DFT results

| crystal | case | functional | remark | energy change on segregation from the lowest-energy site in bulk Ru (negative if energetically favourable) [eV] |
|---|---|---|---|---|
| Cl diffusion along the [12̄10] symmetric tilt boundary with a (101̄2) boundary plane in hcp Ru | - | DFT-r2SCAN | this method missed its lab check | -1.04 |
| Pt diffusion along the coincidence interface of Ru(0001) with Ti-terminated TiN(111) | matched at 16:13 surface cells, rotated by 13.9°, TiN strained by 0.3% and 0.3% | DFT-PBEsol | the same calculation in r2SCAN missed its lab check; an idealized interface | -0.66 |